wurtzite Al0.75Sc0.25N with titanium substituted on 12.5% of cation sites and a compensating cation-vacancy concentration of 4.17% of cation sites, stress-free, Al28Sc12Ti6N48 SQS supercell, one configuration / r2SCAN meta-GGA (remark: the same calculation in r2SCAN+rVV10 missed its lab check) / in-plane optical dielectric constant (perpendicular to c): 5.36 / ε∞,∥: 5.74
wurtzite-type GaN with zinc substituted on 8.33% and hafnium on 8.33% of the cation sites, (0001) growth plane, 0% biaxial strain, disorder represented by a single quasi-random Ga40Zn4Hf4N48 supercell / r²SCAN+rVV10 (remark: this method missed its lab check) / in-plane optical dielectric constant (perpendicular to c): 5.66 / ε∞,∥: 5.88
wurtzite-type GaN with magnesium substituted on 25% and titanium on 25% of the cation sites, stress-free, Ga24Mg12Ti12N48 SQS supercell, one configuration / HSE06 hybrid DFT (remark: the same calculation in r2SCAN+rVV10 missed its lab check) / in-plane optical dielectric constant (perpendicular to c): 5.44 / ε∞,∥: 5.60
Nd-doped wurtzite AlN with Nd on 25% of cation sites, stress-free, Al36Nd12N48 SQS supercell, one configuration / DFT-LDA (remark: the same calculation in r2SCAN+rVV10 missed its lab check) / in-plane optical dielectric constant (perpendicular to c): 5.91 / ε∞,∥: 5.92
wurtzite ZnO with silicon substituted on 2.08% of cation sites and a compensating cation-vacancy concentration of 2.08% of cation sites, stress-free, Zn46SiO48 SQS supercell, one configuration / r²SCAN+rVV10 (remark: this method missed its lab check) / in-plane optical dielectric constant (perpendicular to c): 4.28 / ε∞,∥: 4.35
wurtzite-type AlN with magnesium substituted on 12.5% and hafnium on 12.5% of the cation sites, stress-free, Al36Mg6Hf6N48 SQS supercell, one configuration / HSE06 hybrid DFT (remark: the same calculation in r2SCAN+rVV10 missed its lab check) / in-plane optical dielectric constant (perpendicular to c): 4.49 / ε∞,∥: 4.74
wurtzite AlN with Mg and Zr substituting for 12.5% and 12.5% of all cations, respectively, and successively filling neighboring (0001) planes, unstrained Al36Mg6Zr6N48 supercell / r2SCAN meta-GGA (remark: the same calculation in r2SCAN+rVV10 missed its lab check) / in-plane optical dielectric constant (perpendicular to c): 4.83 / ε∞,∥: 4.83
Sc-doped wurtzite GaN with Sc on 25% of cation sites, (0001) growth plane, 0% biaxial strain, disorder represented by a single quasi-random Ga36Sc12N48 supercell / DFT-LDA (remark: the same calculation in r2SCAN+rVV10 missed its lab check) / in-plane optical dielectric constant (perpendicular to c): 6.04 / ε∞,∥: 6.23
wurtzite Al0.75Sc0.25N with Ca on 4.17% of the cation sites and Hf on 4.17% of the cation sites, stress-free, one quasi-random Al32Sc12Hf2Ca2N48 cell / DFT (PBEsol) (remark: the same calculation in r2SCAN+rVV10 missed its lab check) / in-plane optical dielectric constant (perpendicular to c): 5.41 / ε∞,∥: 5.70
wurtzite Al0.75Sc0.25N with 12.5% Mg on the cation sublattice compensated by V_N on 4.17% of N sites, stress-free, Al30Sc12Mg6N46 SQS supercell, one configuration / r2SCAN meta-GGA (remark: the same calculation in r2SCAN+rVV10 missed its lab check) / in-plane optical dielectric constant (perpendicular to c): 4.89 / ε∞,∥: 5.15
Cd-doped wurtzite ZnO with Cd on 50% of cation sites, stress-free, Zn24Cd24O48 SQS supercell, one configuration / r2SCAN meta-GGA (remark: the same calculation in r2SCAN+rVV10 missed its lab check; the gap is narrow, which makes responses unsure) / in-plane optical dielectric constant (perpendicular to c): 5.77 / ε∞,∥: 5.64
wurtzite-type AlN with indium substituted on 4.17% and yttrium on 4.17% of the cation sites, stress-free, Al44In2Y2N48 SQS supercell, one configuration / HSE06 hybrid DFT (remark: the same calculation in r2SCAN+rVV10 missed its lab check) / in-plane optical dielectric constant (perpendicular to c): 4.33 / ε∞,∥: 4.49
wurtzite-type AlN with calcium substituted on 16.7% and hafnium on 16.7% of the cation sites, (0001) growth plane, +3% biaxial strain, disorder represented by a single quasi-random Al32Ca8Hf8N48 supercell / r²SCAN+rVV10 (remark: this method missed its lab check) / in-plane optical dielectric constant (perpendicular to c): 5.00 / ε∞,∥: 5.20
wurtzite-type AlN with strontium substituted on 8.33% and germanium on 8.33% of the cation sites, stress-free, Al40Sr4Ge4N48 SQS supercell, one configuration / r²SCAN+rVV10 (remark: this method missed its lab check) / in-plane optical dielectric constant (perpendicular to c): 4.56 / ε∞,∥: 4.71
wurtzite AlN, (0001) film at +1% biaxial strain / DFT-LDA (remark: the same calculation in r2SCAN+rVV10 missed its lab check) / in-plane optical dielectric constant (perpendicular to c): 4.47 / ε∞,∥: 4.68
wurtzite AlN with Gd on 16.7% of the cation sites, (0001) film at +2% biaxial strain, one quasi-random Al40Gd8N48 cell / DFT-LDA (remark: the same calculation in r2SCAN+rVV10 missed its lab check) / in-plane optical dielectric constant (perpendicular to c): 5.24 / ε∞,∥: 5.36
wurtzite-type AlN with calcium substituted on 4.17% and germanium on 4.17% of the cation sites, stress-free, Al44Ca2Ge2N48 SQS supercell, one configuration / DFT-LDA (remark: the same calculation in r2SCAN+rVV10 missed its lab check) / in-plane optical dielectric constant (perpendicular to c): 4.59 / ε∞,∥: 4.78
Y-doped wurtzite AlN with Y on 33.3% of cation sites, (0001) growth plane, 0% biaxial strain, disorder represented by a single quasi-random Al32Y16N48 supercell / DFT (PBEsol) (remark: the same calculation in r2SCAN+rVV10 missed its lab check) / in-plane optical dielectric constant (perpendicular to c): 5.67 / ε∞,∥: 5.78
wurtzite-type GaN with zinc substituted on 16.7% and zirconium on 16.7% of the cation sites, stress-free, Ga32Zn8Zr8N48 SQS supercell, one configuration / HSE06 hybrid DFT (remark: the same calculation in r2SCAN+rVV10 missed its lab check) / in-plane optical dielectric constant (perpendicular to c): 5.62 / ε∞,∥: 5.76
Ga-doped wurtzite Al0.75Sc0.25N with Ga on 25% of cation sites, stress-free, Al24Sc12Ga12N48 SQS supercell, one configuration / DFT-LDA (remark: the same calculation in r2SCAN+rVV10 missed its lab check) / in-plane optical dielectric constant (perpendicular to c): 5.43 / ε∞,∥: 5.66
wurtzite ZnO with Mg on 33.3% of the cation sites, (0001) film at 0% biaxial strain, one quasi-random Zn32Mg16O48 cell / r2SCAN meta-GGA (remark: the same calculation in r2SCAN+rVV10 missed its lab check) / in-plane optical dielectric constant (perpendicular to c): 3.63 / ε∞,∥: 3.70
Be-doped wurtzite ZnO with Be on 8.33% of cation sites, (0001) growth plane, -3% biaxial strain, disorder represented by a single quasi-random Zn44Be4O48 supercell / r²SCAN+rVV10 (remark: this method missed its lab check) / in-plane optical dielectric constant (perpendicular to c): 4.14 / ε∞,∥: 4.37
Lu-doped wurtzite AlN with Lu on 33.3% of cation sites, stress-free, Al32Lu16N48 SQS supercell, one configuration / r²SCAN+rVV10 (remark: this method missed its lab check) / in-plane optical dielectric constant (perpendicular to c): 5.02 / ε∞,∥: 5.19
wurtzite AlN doped with Y (16.7% of all cation sites), with the dopants restricted to alternating c-planes, unstrained Al40Y8N48 supercell / HSE06 hybrid DFT (remark: the same calculation in r2SCAN+rVV10 missed its lab check) / in-plane optical dielectric constant (perpendicular to c): 4.62 / ε∞,∥: 4.63
wurtzite-type GaN with magnesium substituted on 16.7% and hafnium on 16.7% of the cation sites, stress-free, Ga32Mg8Hf8N48 SQS supercell, one configuration / HSE06 hybrid DFT (remark: the same calculation in r2SCAN+rVV10 missed its lab check) / in-plane optical dielectric constant (perpendicular to c): 5.23 / ε∞,∥: 5.40
wurtzite ZnO with silicon substituted on 4.17% of cation sites and a compensating cation-vacancy concentration of 4.17% of cation sites, stress-free, Zn44Si2O48 SQS supercell, one configuration / r2SCAN meta-GGA (remark: the same calculation in r2SCAN+rVV10 missed its lab check) / in-plane optical dielectric constant (perpendicular to c): 4.10 / ε∞,∥: 4.17
wurtzite Al0.75Sc0.25N with silicon substituted on 18.8% of cation sites and a compensating cation-vacancy concentration of 6.25% of cation sites, stress-free, Al24Sc12Si9N48 SQS supercell, one configuration / DFT-LDA (remark: the same calculation in r2SCAN+rVV10 missed its lab check) / in-plane optical dielectric constant (perpendicular to c): 5.25 / ε∞,∥: 5.53
wurtzite-type GaN with magnesium substituted on 8.33% and zirconium on 8.33% of the cation sites, (0001) growth plane, +2% biaxial strain, disorder represented by a single quasi-random Ga40Mg4Zr4N48 supercell / DFT-LDA (remark: the same calculation in r2SCAN+rVV10 missed its lab check) / in-plane optical dielectric constant (perpendicular to c): 6.09 / ε∞,∥: 6.20
wurtzite-type AlN with zinc substituted on 25% and titanium on 25% of the cation sites, stress-free, Al24Zn12Ti12N48 SQS supercell, one configuration / DFT (PBEsol) (remark: the same calculation in r2SCAN+rVV10 missed its lab check) / in-plane optical dielectric constant (perpendicular to c): 6.40 / ε∞,∥: 6.78
In-doped wurtzite AlN with In on 33.3% of cation sites, (0001) growth plane, +2% biaxial strain, disorder represented by a single quasi-random Al32In16N48 supercell / DFT (PBEsol) (remark: the same calculation in r2SCAN+rVV10 missed its lab check) / in-plane optical dielectric constant (perpendicular to c): 5.59 / ε∞,∥: 5.82
Mg-doped wurtzite ZnO with Mg on 16.7% of cation sites, (0001) growth plane, -3% biaxial strain, disorder represented by a single quasi-random Zn40Mg8O48 supercell / DFT-LDA (remark: the same calculation in r2SCAN+rVV10 missed its lab check) / in-plane optical dielectric constant (perpendicular to c): 4.39 / ε∞,∥: 4.60
B-doped wurtzite Ga0.75Sc0.25N with B on 16.7% of cation sites, stress-free, Ga28Sc12B8N48 SQS supercell, one configuration / DFT (PBEsol) (remark: the same calculation in r2SCAN+rVV10 missed its lab check) / in-plane optical dielectric constant (perpendicular to c): 6.39 / ε∞,∥: 6.57